Formula, Symmetry, Case, Functional, Result, experiment
Ta3Ir, Pm-3n, "Ti substituting for Ta, 1 in 24", PBEsol+DMFT, largest screened d-shell local moment in the paramagnetic phase 0.088 μB; largest instantaneous d-shell moment m_inst 1.584 μB, -
CuLi₄NCl₂, Immm, "(100) surface plane, 5.4 Å thin film", r2SCAN+D3(BJ), work function Φ 3.42 eV, -
InBiS₃, Pnma, "(001) surface plane, 19.5 Å thin film", r2SCAN, valence band maximum below the vacuum level 6.18 eV, -
Cu₂SrSe₂, P3̄m1, "(112̄0) surface plane, 4.1 Å thin film", r2SCAN, E_surf 0.39 J/m², -
Sn₄TiSe₁₀, -, "V(Se)× (site 5 of 5) in a sheet, cell size N_atoms = 30", LDA, computed energy separation between the highest filled and lowest empty states 0.000 eV, -
Cu₃AsSe₄, Pmn2₁, "(110) surface plane, 10.1 Å thin film", r2SCAN, computed electronic band gap 0.00 eV, bulk Cu3AsSe4 (I-42m): band gap = 0.88 eV (298 K)
AlAgMg₂Te₄, I4̄2m, "Ti(Al), 1/5 substitution", r2SCAN+rVV10, computed maximum gap around the Fermi energy 0.747 eV; computed energy separation between the highest filled and lowest empty states 0.707 eV, -
AlIn₂N₂P, Imm2, -, PBEsol, DOS near EF (about ±0.2 eV) 0.134 states/eV per atom, -